{"formula": "ZrO2 in the tetragonal P42/nmc structure with Al replacing 6.25% of the cations, charge-balanced by vacancies on 1.56% of the O sites", "case": "clamped to the polar phase's (111) plane at 0% biaxial strain, in its own lowest orientation, one quasi-random Zr30Al2O63 cell", "xc": "DFT-LDA", "remark": "the same calculation in r2SCAN+rVV10 missed its lab check", "energy relative to the polar orthorhombic Pca2_1 film [meV per formula unit]": -9.7}
{"formula": "Ca-substituted m-phase HfO2 (P21/c) with a Ca cation fraction of 3.12% and a compensating O-vacancy fraction of 1.56%", "case": "clamped to the polar phase's (111) plane at +3% biaxial strain, in its own lowest orientation, one quasi-random Hf31CaO63 cell", "xc": "r²SCAN+rVV10", "remark": "not checked against measurements", "energy relative to the polar orthorhombic Pca2_1 film [meV per formula unit]": -46.0}
{"formula": "Ce-doped antipolar orthorhombic Pbca HfO2 with 6.25% of the cation sites occupied by Ce", "case": "clamped to the polar phase's (111) plane at +2% biaxial strain, in its own lowest orientation, one quasi-random Hf30Ce2O64 cell", "xc": "DFT (PBEsol)", "remark": "not checked against measurements", "energy relative to the polar orthorhombic Pca2_1 film [meV per formula unit]": -7.3}
{"formula": "monoclinic (P21/c) HfO2", "case": "clamped to the polar phase's (011) plane at -2% biaxial strain, in its own lowest orientation", "xc": "HSE06 on r²SCAN+rVV10 geometries", "remark": "not checked against measurements", "energy relative to the polar orthorhombic Pca2_1 film [meV per formula unit]": -85.7}
{"formula": "Hf0.5Zr0.5O2 (polar orthorhombic Pca2₁) doped with Mg on 3.12% of the cation sublattice and charge-balanced by vacancies on 1.56% of O sites", "case": "clamped to the polar phase's (111) plane at -2% biaxial strain, in its own lowest orientation, one quasi-random Zr16Hf15MgO63 cell", "xc": "DFT (PBEsol)", "remark": "not checked against measurements", "energy relative to the polar orthorhombic Pca2_1 film [meV per formula unit]": 0.0}
{"formula": "polar orthorhombic (Pca21) ZrO2 with Ge on 6.25% of the cation sites", "case": "clamped to the polar phase's (111) plane at +1% biaxial strain, in its own lowest orientation, one quasi-random Zr30Ge2O64 cell", "xc": "HSE06 on r²SCAN+rVV10 geometries", "remark": "not checked against measurements", "energy relative to the polar orthorhombic Pca2_1 film [meV per formula unit]": 0.0}
{"formula": "polar orthorhombic (Pca21) ZrO2 with Mg on 3.12% of the cation sites and compensating vacancies on 1.56% of the O sites", "case": "clamped to the polar phase's (001) plane at +3% biaxial strain, in its own lowest orientation, one quasi-random Zr31MgO63 cell", "xc": "DFT (PBEsol)", "remark": "not checked against measurements", "energy relative to the polar orthorhombic Pca2_1 film [meV per formula unit]": -21.1}
{"formula": "Sr-substituted m-phase ZrO2 (P21/c) with a Sr cation fraction of 3.12% and a compensating O-vacancy fraction of 1.56%", "case": "clamped to the polar phase's (111) plane at +2% biaxial strain, in its own lowest orientation, one quasi-random Zr31SrO63 cell", "xc": "HSE06 on r²SCAN+rVV10 geometries", "remark": "not checked against measurements", "energy relative to the polar orthorhombic Pca2_1 film [meV per formula unit]": -8.9}
{"formula": "Hf0.5Zr0.5O2 in the tetragonal P42/nmc structure with Gd replacing 6.25% of the cations, charge-balanced by vacancies on 1.56% of the O sites", "case": "clamped to the polar phase's (111) plane at -2% biaxial strain, in its own lowest orientation, one quasi-random Hf15Zr15Gd2O63 cell", "xc": "DFT-LDA", "remark": "the same calculation in r2SCAN+rVV10 missed its lab check; the tetragonal cell is distorted, and is tetragonal only on average", "energy relative to the polar orthorhombic Pca2_1 film [meV per formula unit]": -15.1}
{"formula": "polar orthorhombic (Pca21) Hf0.5Zr0.5O2 with uncompensated vacancies on 1.56% of the O sites", "case": "clamped to the polar phase's (001) plane at -2% biaxial strain, in its own lowest orientation, one quasi-random Hf16Zr16O63 cell", "xc": "DFT-LDA", "remark": "not checked against measurements", "energy relative to the polar orthorhombic Pca2_1 film [meV per formula unit]": -22.6}
{"formula": "Hf0.5Zr0.5O2 (polar orthorhombic Pca2₁) doped with La on 6.25% of the cation sublattice and charge-balanced by vacancies on 1.56% of O sites", "case": "clamped to the polar phase's (111) plane at 0% biaxial strain, in its own lowest orientation, one quasi-random Hf15Zr15La2O63 cell", "xc": "r²SCAN+rVV10", "remark": "not checked against measurements", "energy relative to the polar orthorhombic Pca2_1 film [meV per formula unit]": 0.0}
{"formula": "Si-doped tetragonal HfO2 (P42/nmc) with 6.25% of the cation sites substituted", "case": "clamped to the polar phase's (001) plane at -1% biaxial strain, in its own lowest orientation, one quasi-random Hf30Si2O64 cell", "xc": "DFT-LDA", "remark": "the same calculation in r2SCAN+rVV10 missed its lab check; the tetragonal cell is distorted, and is tetragonal only on average", "energy relative to the polar orthorhombic Pca2_1 film [meV per formula unit]": -7.4}